{"compound": "amorphous Zr2Al2O7", "system": "reaction Zr-O + H2 → Zr-H + H-O of one molecule with one Zr-O bond, at one 2.16 Å bond picked as typical, with the attacked Zr bonded to 6 O, and the leaving O to 1 Al and 2 Zr at angles of 117° and 125° to the bond, at the transition state", "method": "r²SCAN+rVV10", "remark": "a learned potential made the glass; other bonds change too; the attacked bond doesn't fully break", "imaginary wavenumber with the rest of the glass held still [cm-1]": 223, "distance from the attacked Zr to the leaving O [Å]": 2.34, "distance from the attacked Zr to the molecule's attacking H [Å]": 2.68, "distance from the molecule's attacking H to the transferred H [Å]": 1.00, "distance from the leaving O to the transferred H [Å]": 1.15}
{"compound": "O dangling bond with one Si backbond near the interface of SiO2 on Si0.5Ge0.5(001) pseudomorphic to Si", "system": "5.3 Å into the amorphous SiO2 from interface 1, total charge 0, reaction: O-H + H′2 → O-H′ + HH′", "method": "r²SCAN+rVV10", "remark": "one path at one site in one model; the reactants have a lower arrangement; the products have a lower arrangement; the same calculation in HSE06 missed its lab check", "reaction energy (final less initial state) [eV]": -0.06}
{"compound": "MgO(111) bearing 13.1 bridging OH per nm²", "system": "band of the rock of CH3 bonded to N (the 2nd highest in wavenumber of 3 such; 3 modes per cell) at the reacting site after the step O-H* + Hf(NMe2)4 → O-Hf(NMe2)3* + HNMe2, slab model with a cell area of 0.9 nm²", "method": "r²SCAN+rVV10", "remark": "not checked against measurements; the product may have lower forms", "infrared intensity (per cell, field normal to the surface) [km/mol]": 5.7}
{"compound": "the gas-phase protolysis WCl6 + CH3SH → W(CH3S)Cl5 + HCl", "method": "PW6B95-D3(BJ)//ωB97X-D3(BJ)", "remark": "the same calculation in ωB97M-V missed its lab check on transition metals' reaction enthalpies", "reaction enthalpy at 298 K [kJ/mol]": -1.3}
{"compound": "H2O on Ir(111) + 2.5 Me-amd/nm² precoverage", "system": "1.61 nm² cell, Me-amd: N,N'-dimethylacetamidinate", "method": "rev-vdW-DF2", "net Bader charge on the adsorbate [e]": -0.06, "work function change on adsorption [eV]": 0.19, "highest harmonic wavenumber of the adsorbate [cm-1]": 3575}
{"compound": "reaction of H3O⁺(aq) with the HfO2 model cluster Hf(OH)3-OHf(OH)3 that hydrolyzes the Hf–O bond", "system": "hydrolysis in 1 M etchant with 6 extra explicit solvent waters", "method": "LC-ωPBE-D3(BJ)/SMD//B3LYP-D4", "remark": "this method missed its lab check; includes the metal's uptake of water; the metal may hold too few waters; forms with a further bridge, which can be much lower, were left out", "Gibbs energy of the reactant complex relative to the separated reactants (25 °C) [kJ/mol]": -156.1, "Gibbs energy of the transition state relative to the separated reactants (Hf-O breaks, 25 °C) [kJ/mol]": -92.2, "Gibbs energy of the product complex relative to the separated reactants (25 °C) [kJ/mol]": -124.2}
{"compound": "gallium mononitride (GaN)", "system": "F dopant on a N site adjacent to a Zn dopant on a Ga site, charge 0, spin 1/2, about C1 symmetry, nucleus: F with 2 Ga at 1.98 to 1.99 Å and 1 Zn at 2.20 Å, part of the defect, 2.64 Å from the atom with the most spin", "method": "DD-PBE0 on HSE06 geometries", "remark": "this charge is never the stable one", "isotropic ¹⁹F hyperfine coupling a [MHz]": 1325, "axial ¹⁹F hyperfine coupling b (A∥ = a + 2b) [MHz]": 88.1, "net spin on the atom (in its Voronoi cell) [electrons]": 0.126}
{"compound": "V_Al near the Al0.5Ga0.5N/GaN(0001) interface, with the Al0.5Ga0.5N pseudomorphic", "system": "GaN (000-1) N-face against Al0.5Ga0.5N, interface 2, 3.5 Å into Al0.5Ga0.5N, site bonded to 4 N", "method": "HSE06", "remark": "one site in one model; this method missed its lab check", "effective correlation energy U (charge -1) [eV]": 0.45, "effective correlation energy U (charge -2) [eV]": 0.36}
{"compound": "bare RuAl(110) surface", "system": "C atom (bonded to O and Co, and to 2 Ru and Al of the surface; one of 2 alike) of intact adsorbed dicobalt hexacarbonyl tert-butylacetylene, adsorbed at a surface density of 1.00 × 10¹⁴ per cm²", "method": "r²SCAN ΔSCF on r²SCAN+rVV10 geometries", "remark": "not checked against measurements; partly dissociated, with a bond stretched by over 18%; at best metastable, as a reacted form is lower", "core-level C 1s binding-energy shift (relative to C bonded to O and Co in gaseous CCTBA, a mean over 6 such atoms, after adding the adsorbate-free surface's work function) [eV]": -3.14, "initial-state part of the C 1s shift (relative to C bonded to O and Co in gaseous CCTBA, a mean over 6 such atoms, after adding the adsorbate-free surface's work function) [eV]": -0.14, "final-state (screening) part of the C 1s shift (relative to C bonded to O and Co in gaseous CCTBA, a mean over 6 such atoms, after adding the adsorbate-free surface's work function) [eV]": -3.00}
{"compound": "bare α-Al2O3(0001)", "system": "C atom (in C11H10Co2O5; bonded to 2 C and 2 Co) of the adsorbed product of the step CCTBA → CO* + C11H10Co2O5* (CCTBA dissociates at its Co-C bond), coverage 0.73 per nm²", "method": "r²SCAN ΔSCF on r²SCAN+rVV10 geometries", "remark": "not checked against measurements; the product may have lower forms", "core-level C 1s binding-energy shift (relative to C bonded to 2 C and 2 Co in gaseous CCTBA) [eV]": -0.68, "initial-state part of the C 1s shift (relative to C bonded to 2 C and 2 Co in gaseous CCTBA) [eV]": 0.12, "final-state (screening) part of the C 1s shift (relative to C bonded to 2 C and 2 Co in gaseous CCTBA) [eV]": -0.80}
{"compound": "a single Zr adatom on monolayer 1T-SnS2", "method": "rev-vdW-DF2", "remark": "the same calculation in r2SCAN+rVV10 missed its lab check on barriers", "hopping diffusion barrier in the easiest direction [eV]": 0.907}
{"compound": "amorphous oxide with a metal composition of In:Ga:Zn = 1:4:1", "system": "O atom (neighbours Ga at 1.98 Å (which has 5 O), Zn at 1.98 Å (4 O), Zn at 2.01 Å (4 O), In at 2.31 Å (5 O); 2.42 Å from the defect) at an O vacancy with one H 4.3 Å away (charge 0; as H on metal; the missing O was bonded to 3 Ga; the metals nearest to the vacant site are Ga at 1.7 Å, Zn at 2.0 Å, In at 2.1 Å, Ga at 3.1 Å and Zn at 3.4 Å)", "method": "LAK on r²SCAN geometries", "remark": "not checked against measurements; a learned potential made the glass; this form is never the stable one in HSE06", "isotropic ¹⁷O hyperfine coupling [MHz]": -37.9, "principal ¹⁷O hyperfine value (smallest in size) [MHz]": -29.6, "principal ¹⁷O hyperfine value (middle in size) [MHz]": -29.6, "principal ¹⁷O hyperfine value (largest in size) [MHz]": -54.5}
{"compound": "clean Si-Co-Si trilayer-terminated CoSi2(111)", "system": "F atom (bonded to Mo; 3.7 Å above the adsorbate-free surface's top heavy atom; one of 2 alike) of intact adsorbed MoF6, adsorbed at a surface density of 0.91 × 10¹⁴ per cm²", "method": "r²SCAN on r²SCAN+rVV10 geometries", "remark": "partly dissociated, with a bond stretched by over 18%; at best metastable, as a reacted form is lower", "Bader charge of F (ground state) [e]": -0.58, "Bader charge of F (with the core hole, counting its charge) [e]": 0.03, "adsorbate's gain of Bader electrons with the core hole (which overstates the charge transfer)": 0.85}
{"compound": "monoclinic ZrO2", "space_group": "P21/c", "system": "Te on O's site, charge -1, spin 1/2, on the O site with 3 Zr at a mean 2.09 Å, about C1 symmetry", "method": "PBEsol on HSE06 geometries", "net spin on all the O atoms [electrons]": 0.29, "net spin on all the Te atoms [electrons]": 0.01, "net spin on all the Zr atoms [electrons]": 0.70}
{"compound": "gas-phase proton-transfer reaction TiBr4 + CH3CH2OH → Ti(CH3CH2O)Br3 + HBr", "method": "r²SCAN-D4//ωB97X-D3(BJ)", "remark": "the same calculation in ωB97M-V missed its lab check on activation energies", "activation enthalpy at 298 K (from separated reactants, singlet path) [kJ/mol]": 4.9}
{"compound": "beta-gallia", "system": "Na dopant on a Ga site, Ga site with 6 O ligands, mean bond length 2.00 Å, net spin moment 1 μB when the charge is +1 and 0 μB when it is 0", "method": "DD-r²SCAN", "remark": "the host also self-traps holes; from an extrapolated curve; such barriers missed their lab check, and real ones can be far lower", "classical capture barrier from the configuration-coordinate curves (hole capture at charge 0) [eV]": 0.05}
{"compound": "amorphous oxide with a metal composition of In:Ga:Zn = 1:3:6", "system": "Zn atom (bonded to 5 O; 3.71 Å from the defect) at an O vacancy with one H 2.9 Å away (charge -1; as H on metal; the missing O was bonded to 1 Ga and 2 Zn; the metals nearest to the vacant site are Ga at 1.5 Å, Zn at 1.7 Å, Zn at 1.8 Å, Zn at 2.7 Å and Ga at 3.3 Å)", "method": "LAK on r²SCAN geometries", "remark": "such values missed their lab check; a learned potential made the glass; metals trap two of the electrons, and in HSE06 such forms are almost never as stable as charge +1", "quadrupole coupling C_Q of ⁶⁷Zn [MHz]": -6.3}
{"compound": "organosilicate glass (SiCOH) with CH3/Si = 1/3 (Si30C10O55H30 model)", "system": "reaction Si-O + CH3OH → Si-OCH3 + H-O of one molecule with one Si-O bond, avg. over 3 typical bond sites", "method": "PBE0-D3(BJ) on r²SCAN+rVV10 geometries", "remark": "the same calculation in r2SCAN+rVV10 missed its lab check on reaction energies; the glass is a bond-switching model", "reaction energy (from the free gas and the empty glass, negative if favourable) [eV]": 0.45}
{"compound": "amorphous oxide of Ga and Zn in the atomic ratio 1:2", "system": "Zn atom (bonded to 3 O at 1.85 to 1.92 Å), undefected host, quenched structure no. 5", "method": "r²SCAN", "remark": "such values missed their lab check; a learned potential made the glass", "quadrupole coupling C_Q of ⁶⁷Zn [MHz]": 57.1, "field-gradient asymmetry η": 0.29}
{"compound": "H interstitial in amorphous In-Y-O (In:Y = 5:1)", "system": "Fermi level at the conduction band edge, relative to ½H2", "method": "r²SCAN", "remark": "a learned potential made the glass; not checked against measurements; some of its traps are shallow in r2SCAN, and may ionise in a larger cell", "standard deviation over sites of the formation energy (charge -1) [eV]": 0.33}
{"compound": "metathesis reaction VCl4(g) + SiH3N(CH3)2(g) → V(N(CH3)2)Cl3(g) + SiH3Cl(g)", "method": "ωB97X-D3(BJ)", "V-Cl distance (reacting bond in the first reactant) [Å]": 2.12, "V-Cl Mayer bond order (reacting bond in the first reactant)": 1.20, "Hirshfeld charge on the V in the first reactant [e]": 0.34, "Si-N distance (reacting bond in the second reactant) [Å]": 1.72, "Si-N Mayer bond order (reacting bond in the second reactant)": 1.11, "Hirshfeld charge on the Si in the second reactant [e]": 0.34}
{"compound": "the transition state of the gas-phase ligand exchange Sn(CH3)4 + SiH3N(CH3)2 → Sn(N(CH3)2)(CH3)3 + SiH3CH3", "system": "singlet path", "method": "ωB97X-D3(BJ)", "Si-C distance (forming bond) [Å]": 2.35, "Si-C Mayer bond order (forming bond)": 0.49}
{"compound": "gas-phase dissociation AsMe2(NEt2) → AsMe2 + NEt2", "method": "ωB97M-V//ωB97X-D3(BJ)", "remark": "not checked against measurements", "bond dissociation energy at 0 K [eV]": 2.35}
{"compound": "tetragonal strontium titanium oxide", "space_group": "I4/mcm", "system": "Pt dopant on a Ti site, charge +1, spin 1/2, about C1 symmetry, nucleus: O with 1 Pt at 1.94 Å, 1 Ti at 2.04 Å and 3 Sr at 2.66 to 2.78 Å, 1.94 Å from the atom with the most spin", "method": "HSE06", "remark": "some of the distortion may be the host's own", "net p spin on the atom (in its PAW sphere) [electrons]": 0.095}